Within r2SCAN ΔSCF on r2SCAN+rVV10 geometries, a surface Ir atom (bonded to 9 Ir, and to C of the adsorbate; 0.2 Å above the adsorbate-free surface's top heavy atom) beside the adsorbed product of the step Ni(CO)4 → Ni(CO)3* + CO* on bare Ir(111) (coverage 0.98 per nm²) (remark: its lab check passed, but had no case like this; the product may have lower forms) is found to have a core-level Ir 4f7/2 binding energy (from the Fermi level, calibrated to one measured line) of 61.03 eV, a core-level Ir 4f7/2 binding-energy shift (relative to the substrate's own line) of 0.22 eV, an initial-state part of the Ir 4f7/2 shift (relative to the substrate's own line) of -0.11 eV and a final-state (screening) part of the Ir 4f7/2 shift (relative to the substrate's own line) of 0.33 eV.